Calculated properties

Compound, System, Theory, Remark, ⁶⁷Zn NQCC (C_Q) [MHz]
a-InGaZnO₄ at a low density of 4.75 g/cm³, "Zn atom (bonded to 4 O at 1.88 to 2.13 Å), melt-quench model no. 4, without defects", r2SCAN with semicore states, "such values missed their lab check; a learned potential made the glass; the sign means little, as η is near 1", 25.9
amorphous Ga-Zn oxide (Ga:Zn = 1:1), "Zn atom (bonded to 4 O; 3.37 Å from the defect) at interstitial H (charge +1; as a hydroxyl; nearest metals Ga at 2.2 Å, Zn at 2.4 Å, Zn at 2.5 Å, Zn at 2.6 Å and Ga at 2.7 Å)", LAK on r2SCAN geometries, such values missed their lab check; a learned potential made the glass, 30.6